Simulation summary

## Nb6CN5 (P-6m2)
PET-OMat-S (machine-learned potential) results
heat of formation: -1.01 eV/atom

## Mg2TaHf (P4/mmm)
PBEsol results
lowest zone-centre optic mode frequency (negative when imaginary): 109.0 cm^-1

## tellurium (Pm-3m)
r2SCAN results
electronic DOS in a window of about ±0.2 eV centered on the Fermi energy: 0.562 states/eV per atom
average band velocity magnitude at E_F: 15.66 10⁵ m/s
relative total energy (P3121 phase taken as zero): 77.85 meV atom⁻¹

## Zn2PBr (I-42d), under uniaxial strain of -0.5% in the [001] direction
PET-OMat-S (machine-learned potential) results
atomic volume: 24.4 A^3/atom

## Rb2HgSe2 (I4/mmm)
LDA results
effective mass of electrons: 0.36 m_0

## GaInP2 (P3m1), P = 0.5 GPa
HSE06@PBE results
theoretical energy band gap: 1.44 eV
measured: In0.5Ga0.5P (alloy) at ambient pressure: band gap = 1.99 eV (13 K, direct)

## BaCa (Fd-3m), on the lattice of BaSr
PBEsol results
remark: doubtful: two programs disagree under PBEsol
electron-phonon coupling parameter: 0.262

## Ge3SeTe2 (Immm)
PET-OMat-S (machine-learned potential) results
atomic volume: 25.6 A^3/atom

## CdCa4As (P4/mmm)
r2SCAN results
atomic volume: 32.4 A^3/atom

## HfSc2MgN4 (P2/m), under uniaxial strain of +1% in the [100] direction
r2SCAN results
remark: without LO-TO splitting
highest optical phonon frequency at Γ: 683 cm^-1

## AlLa2SrN (P4/mmm)
HSE06 results
theoretical energy band gap: 0.00 eV

## Al5P4Sb (I-4)
PBEsol results
hole effective mass (harmonic mean over directions): 0.328 m_0
Hill shear modulus: 41.52 GPa
VRH Young's modulus: 105.9 GPa
second-order elastic constant C11: 125.2 GPa
second-order elastic constant C12: 50.45 GPa

## Mg3Hg2S4Se (R3m)
mBEEF results
remark: doubtful: it includes the strain energy of another functional's geometry
heat of formation: -1.02 eV/atom

## ZnCuHf4N2 (P-6m2)
PBEsol results
remark: without LO-TO splitting
highest optical phonon frequency at Γ: 536 cm^-1

## Al3Ni5 (Cmmm), +2% (100) biaxial strain, out-of-plane dimension fixed
PET-OMat-S (machine-learned potential) results
remark: without LO-TO splitting
highest optical phonon frequency at Γ: 370 cm^-1

## Sn7S5Se2 (R-3m)
r2SCAN results
remark: without LO-TO splitting
highest optical phonon frequency at Γ: 225 cm^-1